Computed values

With LAK, we obtain for AlCWZr (P-6m2, No. 187) a density of states N(E) averaged over approximately EF ± 0.4 eV of 0.495 states/eV per atom.

Calculations on CCrMoN (P3m1, No. 156) with GGA-PBEsol (remark: doubtful) yield a density of states N(E) averaged over approximately EF ± 0.2 eV of 0.505 states/eV per atom and a Fermi velocity averaged over the Fermi surface of 3.956 10⁵ m/s.

Calculations on a sheet of Ge3AsP2 with GGA-PBE yield a ΔE_mix vs. isostructural 2D GeP and 2D GeAs of 3.942 meV atom⁻¹.

Calculations on the (0001) surface of beta-Si3N4 (P63/m) (7.3 Å film) with PBE+D3(BJ) yield an E_vac − E_CBM of 3.88 eV. When Si3N4 (amorphous) is measured, the electron affinity is 2 eV.

Calculations on a (001)-oriented surface of rutile O2V (4.2 Å film) with GGA-PBEsol yield an E_vac − EF of 4.83 eV. Experimentally, O2V (P21/c) has a work function of 4.81 eV.

Calculations on delafossite CuO2Y (R-3m, No. 166) with HSE yield a calculated lowest direct bandgap of 4.253 eV.

With r²SCAN, we obtain for FeGeHf (P-62m, No. 189) (remark: doubtful) a net magnetization of 0.65 μB per atom.

With GGA-PBEsol, we obtain for Zn substituting for Ga in Co3GaSnS2 (R-3m) (1 in 4) a unit-cell parameter a of 5.188 Å, a unit cell dimension c of 12.82 Å, a ⟨dNN⟩ (dopant site, 6-fold coordination) of 2.680 Å and a relative change in mean atomic volume of 0.050 %.

With r²SCAN, we obtain for P incorporated on the C sublattice (P(C)) in CSi7 (P-43m, No. 215) (1 in 4) (remark: doubtful) a density of states N(E) averaged over approximately EF ± 0.4 eV of 0.110 states/eV per atom.

With PET-OMAD-S (machine-learned potential), we obtain for InN4Sc2Y (I4/mmm, No. 139) a minimum optical phonon frequency ω_min at the Γ point (imaginary modes negative) of 142.4 cm^-1.

With GGA-PBEsol, we obtain for a neutral vacancy on the N sublattice (V(N)) in hexagonal GaN (36-atom cell) (remark: doubtful) a total spin magnetic moment of the cell of 0.410 μ_B and a max. atomic spin moment ms of 0.034 μ_B.

Calculations on a (11-20)-oriented surface of Cd2ClP (R3m, No. 160) (4.3 Å film) with r²SCAN yield a specific surface energy of 0.22 J/m².

Calculations on a (10-10) film of TiS (about 8 Å thick, with O for the outermost S) with GGA-PBE yield an E_vac − EF of 2.59 eV.

With GGA-PBE, we obtain for a (110)-oriented surface of zinc-blende HgTe (11.8 Å film) an ionization potential (IP) of 4.93 eV. In experiments on HgTe (F-43m), the ionisation energy is 5.5 eV (photoelectric threshold).

Calculations on WMoS4 (Pmma) with PBE+D3(BJ) yield a unit-cell parameter a of 12.10 Å, a lattice constant b of 3.152 Å, a unit cell dimension c of 5.459 Å, a crystallographic density Dx of 6.509 g/cm³, a mean nearest-neighbour (NN) spacing of 2.401 Å and a mean interlayer spacing ⟨d⟩ of 6.050 Å.

With rev-vdW-DF2, we obtain for a neutral vacancy on the Th sublattice (V(Th)) in GeSeTh (I4/mmm, No. 139) (30-atom cell) (remark: doubtful) a density of states N(E) averaged over approximately EF ± 0.4 eV of 0.369 states/eV per atom.